{"compound": "amorphous HfO2 with 6.7 OH per nm²", "system": "reaction O-[C6H12BO2]* + HfCl4 → O-HfCl3* + [C6H12BO2]Cl at a full inhibitor layer of pinacolborane (bound by HBpin + H* → BC6H12O2* + H2; 3.3 per nm²), 1.19 nm² cell, gas at 10 Pa", "method": "transition-state theory on rev-vdW-DF2//r²SCAN+rVV10", "remark": "not checked against measurements; a surface atom is drawn up, over an unknown barrier; an unconfirmed saddle; includes a rearrangement of the surface; one patch of a glass that a learned potential made; other bonds change too; the top may be a constrained point on the way into the layer; with estimated vibrations", "log10 of the net rate per site in s⁻¹, ignoring competing reactions (150 °C)": -15.7, "log10 of the net rate per site in s⁻¹, ignoring competing reactions (250 °C)": -13.0, "log10 of the net rate per site in s⁻¹, ignoring competing reactions (350 °C)": -11.1}